amorphous-phase GeSe2, reaction Ge-Se + H2 → Ge-H + H-Se of one molecule with one Ge-Se bond, with the unreacted molecule near a typical 2.36 Å bond between the Ge to be attacked (4 Se neighbors) and the leaving Se (2 Ge neighbors, bond angle 102°) by r²SCAN+rVV10 (remark: a learned potential made the glass) => Bader effective charge of the Ge being attacked 0.96 e, Bader charge of the leaving selenium -0.47 e, net atomic charge of the molecule's attacking H from Bader analysis -0.03 e, QTAIM charge of the transferred H atom -0.01 e
amorphous-phase GeO2, reaction Ge-O + NH3 → Ge-NH2 + H-O of one molecule with one Ge-O bond, no molecule present yet, one scissile bond of 1.77 Å chosen for a low-energy TS, Ge to be attacked linked to 4 O, leaving-group O linked to 2 Ge at 114° to that bond by r²SCAN+rVV10 (remark: a learned potential made the glass) => Bader effective charge of the Ge being attacked 2.50 e, Bader charge of the leaving oxygen -1.21 e
amorphous-phase GeSe, reaction Ge-Ge + HF → Ge-F + H-Ge of one molecule with one Ge-Ge bond, typical 2.5 Å Ge–Ge bond, attacked Ge bonded to 2 Se and 2 Ge, leaving Ge to 2 Se and 2 Ge at angles 92°, 99°, 144° to the bond, in the product by r²SCAN+rVV10 (remark: a learned potential made the glass) => Bader effective charge of the Ge being attacked 1.05 e, Bader charge of the leaving germanium 0.88 e, Bader charge on the F atom of the molecule -0.76 e, QTAIM charge of the transferred H atom -0.30 e